one-shot HSE06 on r2SCAN+rVV10 orbitals and geometries run on freestanding ZrO2 membrane with (011) faces and 12 cation layers, derived from the polar oIII polymorph (Pca2_1), uncapped clean surfaces, c-axis polar (remark: this method missed its lab check; it may have no barrier to the lower form; only metastable; the k-mesh can miss a band edge) finished: ionisation potential from the bulk valence band maximum at the positively polarised face = 6.06 eV, bulk-based ionization potential (IP) of the negative polar face = 8.38 eV
r2SCAN on HSE06 geometries run on α-Al2O3 (R-3c), Ca on Al's site next to Y on Al's site, charge 0, spin 1/2, about C1 symmetry, nucleus: Al with 6 O at 1.81 to 1.98 Å, 1.96 Å from the atom with the most spin finished: Voronoi atomic spin population ρ = -0.007 electrons
binary-encounter-Bethe (BEB) theory on G0W0 levels//ωB97X-D3(BJ) run on gaseous SbH2(OEt), name: ethoxodihydridoantimony (remark: not checked against measurements) finished: Maxwellian electron-impact ionization rate coefficient at Te = 2 eV = 3.6e-16 m³/s, Maxwellian electron-impact ionization rate coefficient at Te = 3 eV = 2.9e-15 m³/s, Maxwellian electron-impact ionization rate coefficient at Te = 5 eV = 1.9e-14 m³/s, Maxwellian electron-impact ionization rate coefficient at Te = 10 eV = 9.6e-14 m³/s
LAK on r2SCAN geometries run on amorphous oxide of In and Ga in the atomic ratio 1:2, Ga atom (bonded to 5 O; 3.56 Å from the defect) at an O vacancy (charge 0; the missing O was bonded to 1 In and 2 Ga; nearest metals Ga at 1.5 Å, In at 1.9 Å, Ga at 2.4 Å, In at 3.2 Å and Ga at 3.6 Å) (remark: such values missed their lab check; a learned potential made the glass) finished: nuclear quadrupole coupling constant C_Q of ⁷¹Ga = -12.4 MHz